crystal  case  theory  remark  result
slab model of the monoclinic ZrO$_2$ (110) surface (P21/c, free-standing, 16 cation layers)  no adsorbates  r2SCAN+rVV10  not checked against measurements  cation interlayer distance d_7,8, counted from the surface and averaged over the two sides of the slab 1.514 Å; cation interlayer distance d_8,9, counted from the surface and averaged over the two sides of the slab 2.125 Å
a free-standing (110) film of 8 cation layers cut from cubic (fluorite, Fm-3m) CeO2  with 2 HF taken up on each face per 42 Å² cell  r2SCAN+rVV10  not checked against measurements; sensitive to the arrangement of H  interlayer separation Δz between cation planes 7 and 8 (plane 1 on the higher-vacuum-level side) 1.807 Å
slab model of the monoclinic Hf$_{0.5}$Zr$_{0.5}$O$_2$ (001) surface (P21/c, free-standing, 8 cation layers)  alternating Hf and Zr planes, 2 H$_2$O adsorbed per 27 Å² cell on each surface  r2SCAN+rVV10  not checked against measurements; sensitive to the arrangement of H  interlayer separation Δz between cation planes 7 and 8 (plane 1 on the higher-vacuum-level side) 2.626 Å
a free-standing (011) film of 8 cation layers cut from polar orthorhombic (Pca21) HfO2  polar axis c, at +3% biaxial strain, bare, faces named by its polarization as cut  r2SCAN+rVV10  not checked against measurements; the film left that phase as it relaxed, and what it became depends on the search  separation of cation layers 7 and 8 (layer 1 at the face with positive polarization charge) 1.034 Å
cubic MgO (100) slab model (rock salt, Fm-3m, 8 cation layers, no substrate)  4 adsorbed HF per face in a 2×2 cell (35 Å²)  r2SCAN+rVV10  not checked against measurements; it may have no barrier to the lower form; sensitive to the arrangement of H; only metastable  interlayer separation Δz between cation planes 7 and 8 (plane 1 on the higher-vacuum-level side) 2.465 Å